W (110), bare, reaction WF6 → WF5* + F* at a full inhibitor layer of aniline (bound by aniline → C6H6N* + ½ H2; 2.7 per nm²), less one molecule per cell,, in-plane cell area 1.48 nm² by r²SCAN+rVV10 -> shorter reacting W–F bond distance at the saddle point 2.47 angstrom, longer reacting W-F distance at the transition state 4.15 angstrom, interatomic distance of the reacting W–W pair in the TS geometry 2.82 angstrom